1. Cs3VO2S2 (Imm2, No. 44), (100)-oriented surface, 9.8 Å thick film: GGA-PBEsol electron affinity 2.56 eV
2. Ru3Pt5 (P4/mmm, No. 123), substitutional Ag impurity at the Ru site (site 2 of 2), 16.7% Ag-doped: r²SCAN density of states within about 0.4 eV of the Fermi level 1.239 states/eV per atom
3. In4Al2N5As (Cm, No. 8), neutral In on the Al site (3-fold site), 36-atom supercell, referenced to the pure elements: HSE (remark: doubtful: it includes the strain energy of another functional's geometry) defect formation energy 2.25 eV
4. BaAu2AlSn (P4/nmm, No. 129), neutral Sn vacancy, simulation box of 30 atoms: vdW-DF2 density of states within about 0.4 eV of the Fermi level 0.499 states/eV per atom